Calculated properties

formula & symmetry & case & functional & cutoff frequency for 50% of the phonon heat transport [1/cm] & cutoff frequency for 90% of the phonon heat transport [1/cm] \\
\hline
2H-CuAlO2 & P63/mmc & at 300 K & r²SCAN & 135 & 385 \\